{"formula": "tetragonal SrCu2Te2", "sg": "#139", "xc": "HSE12s+SOC", "remark": "doubtful: the cell is unstable against strain in DFT", "VRH shear modulus G [GPa]": 10.91, "Young's modulus (Voigt–Reuss–Hill average) [GPa]": 30.38, "elastic constant C11 [GPa]": 95.60, "elastic constant C12 [GPa]": 11.30, "elastic constant C13 [GPa]": 29.14, "elastic constant C33 [GPa]": 91.88}
{"formula": "hexagonal BaO", "sg": "#194", "case": "at 2 GPa", "xc": "rigid-ion Morse (force field)", "volume [Å³/atom]": 24.8}
{"formula": "cubic Mo6RuNi", "sg": "#200", "xc": "DFT (r2SCAN)", "a [angstrom]": 4.913, "ρ_calc [g/cm^3]": 10.30, "mean nearest-neighbour distance [angstrom]": 2.518}
{"formula": "orthorhombic MgSn2Bi2", "sg": "#36", "case": "same cell size and shape as MgSn2Sb2", "xc": "DFT (r2SCAN)", "lowest optical phonon frequency at Γ (imaginary shown as negative) [1/cm]": 17.01}
{"formula": "tetragonal HfTaSi2", "sg": "#123", "xc": "DFT (r2SCAN)", "ρ_calc [g/cm^3]": 10.72, "mean nearest-neighbour distance [angstrom]": 2.802, "a [angstrom]": 4.112, "cell parameter along the c axis [angstrom]": 3.808, "mean distance d_avg of the 12 nearest atoms from the Si site [angstrom]": 2.837}
{"formula": "rhombohedral NaNCO", "sg": "#160", "xc": "TASK", "calculated minimum direct energy gap [eV]": 7.619}
{"formula": "tetragonal Nb5VAl2", "sg": "#139", "xc": "hybrid DFT (HSE06)", "calculated band gap [eV]": 0.00}
{"formula": "hexagonal PtPd", "sg": "#194", "xc": "DFT-PBEsol", "resistivity–mean free path product in the basal plane [10⁻¹⁶ Ω m²]": 4.236, "ρ_0 × λ (∥ c) [10⁻¹⁶ Ω m²]": 6.524}
{"formula": "trigonal Ga5Al3TeSe7", "sg": "#156", "xc": "PET-OMat-S+D3(BJ) (machine-learned potential)", "B_0 [GPa]": 30}
{"formula": "monoclinic CaBiS2Cl", "sg": "#12", "xc": "SevenNet-l3i5 (machine-learned potential)", "volume [Å³/atom]": 27.4}
{"formula": "orthorhombic BaCaMo4O8", "sg": "#38", "case": "uniaxially strained by +3.6% along [001]", "xc": "DFT (LDA)", "near-Fermi-level density of states (DOS, window half-width ≈ 0.4 eV) [states/eV per atom]": 0.325}
{"formula": "rhombohedral HIrSSe", "sg": "#160", "xc": "MS-PBEl", "calculated minimum direct energy gap [eV]": 1.935}
{"formula": "trigonal Cd3Hg2Zn3S8", "sg": "#156", "case": "biaxial ε_∥ = -3%, (0001) plane", "xc": "DFT-PBEsol", "volume [Å³/atom]": 21.9}
{"formula": "RbCs4F5", "sg": "C2/m", "xc": "hybrid DFT (HSE06)", "calculated band gap [eV]": 7.20}
{"formula": "chalcopyrite CdGeP2", "sg": "I-42d", "case": "+1% biaxial strain in the (001) plane, other dimensions held", "xc": "DFT-PBEsol", "E_strain [meV per atom]": 2.230, "direction-averaged in-plane stress σ_ip (positive for tension) [GPa]": 1.579}
{"formula": "cubic Ca3MgO", "sg": "#221", "xc": "DFT (LDA)", "ΔH_f [eV per atom]": -1.32}